Formula, Space group, Method, Result
TiSn3S6Se2, R-3m, BLYP, calculated smallest direct gap 0.438 eV
Zr2SSe2Te, "P3m1, no. 156", rVV10, density of states within about 0.2 eV of the Fermi level 0.209 states/eV per atom; shear modulus (Hill average) 17.34 GPa; Young's modulus (Hill average) 44.34 GPa; elastic constant C11 94.48 GPa; elastic constant C12 24.11 GPa; elastic constant C13 12.39 GPa
NaLiSc2Se4, "I-4, no. 82", HSE06, calculated band gap 3.39 eV
TaW2N3, "R32, no. 155", HSE06, density of states within about 0.4 eV of the Fermi level 0.379 states/eV per atom